Simulation summary

Crystal	Space group	Method	Remark	Piezoelectric constant d14 [pC/N]
CdSbP	C2	r²SCAN+rVV10 and r²SCAN	signs depend on the cell's orientation	-1.1